Simulation summary

According to r²SCAN, the B$_{i}$ defect in alpha-quartz silica (P3$_{2}$21) (charge +1, C1 symmetry, local vibrational mode: the 2nd highest of 3) (remark: its lab check passed, but had no case like this; the structure may be metastable in r2SCAN) has a harmonic vibrational frequency of 1333 cm⁻¹ and a harmonic local-mode frequency with boron-10 substituted for the defect's boron-11 atom of 1350 cm⁻¹. According to r2SCAN+rVV10, the band of the antisymmetric deformation of CH3 bonded to Si (6 modes per cell) at the reacting site after the step N-H* + SiMe3(NMe2) → N-SiMe3* + HNMe2 on (2×1)-reconstructed Si(100) surface with each dimer capped by one NH$_{2}$ and one H and all NH$_{2}$ on the same side of the row (1.2 nm² cell) (remark: the product may have lower forms) has a harmonic freq. (intensity-weighted avg.) of 1441 cm⁻¹ and a harmonic wavenumber with deuterium substituted for hydrogen of 1041 cm⁻¹. At the PBEsol level, the band of the N-H stretch of weakly hydrogen-bonded NH bonded to two Si (2 modes per cell) at the reacting site before the step N-H* + Si(nPr)Cl3 → N-Si(nPr)Cl2* + HCl on β-Si$_{3}$N$_{4}$(0001) with NH$_{2}$ and NH coverages of 6.0 and 6.0 nm⁻² (1.5 nm² cell) (remark: such values missed their lab check in r2SCAN+rVV10) shows a harmonic freq. (intensity-weighted avg.) of 3162 cm⁻¹. According to PBEsol at r2SCAN's lattice, interstitial H next to interstitial H in 4H-SiC (P63mc) (4H polytype, charge 0, C3v symmetry, local vibrational mode: the 2nd highest of 3, mainly a rattling of the whole H2 molecule, 2-fold degenerate) has a harmonic vibrational frequency of 1294 cm⁻¹.